First-principles data

* monoclinic ZrO$_{2}$, chlorine dopant on an oxygen site, O site with Zr coordination number 3 and average bond distance 2.09 Å, supercell moment 1 μB for charge +2, 0 μB for charge +1: DD-r2SCAN (remark: one charge is never the lowest (negative U); such values missed their lab check) effective phonon energy ħΩ in charge state +2, along the +2/+1 configuration coordinate 29 meV, reorganisation energy λ for q = +1, starting at the q = +2 equilibrium geometry 1.42 eV, dimensionless Huang–Rhys coupling constant S for the defect relaxing in charge state +1 from its charge +2 geometry 39, effective phonon energy ħΩ in charge state +1, along the +2/+1 configuration coordinate 32 meV, full width at half maximum of the emission band at 0 K for electron capture at charge +2 0.57 eV
* anatase TiO$_{2}$ in I4$_{1}$/amd, copper dopant on a titanium site, net spin moment: 4 μB for charge +1, 3 μB for charge 0: HSE06 hybrid DFT (remark: the same atoms are lower as another defect; such values missed their lab check) effective phonon energy ħΩ in charge state +1, along the +1/0 configuration coordinate 35 meV, reorganisation energy λ for q = 0, starting at the q = +1 equilibrium geometry 1.10 eV, dimensionless Huang–Rhys coupling constant S for the defect relaxing in charge state 0 from its charge +1 geometry 25, effective phonon energy ħΩ in charge state 0, along the +1/0 configuration coordinate 38 meV, full width at half maximum of the emission band at 0 K for electron capture at charge +1 0.51 eV
* ZnTe in F-43m, interstitial H, net spin 1 μB at charge 0 and 0 μB at charge -1: HSE06 hybrid DFT (remark: one charge is never the lowest (negative U); one vibration describes it poorly; such values missed their lab check) effective phonon energy ħΩ in charge state 0, along the 0/-1 configuration coordinate 17 meV, dimensionless Huang–Rhys coupling constant S for the defect relaxing in charge state -1 from its charge 0 geometry 84, effective phonon energy ħΩ in charge state -1, along the 0/-1 configuration coordinate 20 meV
* alpha-Al2O3 in R-3c, C on Al's site, net spin 1 μB at charge +2 and 0 μB at charge +1: HSE06 hybrid DFT (remark: such values missed their lab check) effective phonon energy ħΩ in charge state +2, along the +2/+1 configuration coordinate 57 meV, reorganisation energy λ for q = +1, starting at the q = +2 equilibrium geometry 1.51 eV, dimensionless Huang–Rhys coupling constant S for the defect relaxing in charge state +1 from its charge +2 geometry 21, effective phonon energy ħΩ in charge state +1, along the +2/+1 configuration coordinate 63 meV, full width at half maximum of the emission band at 0 K for electron capture at charge +2 0.80 eV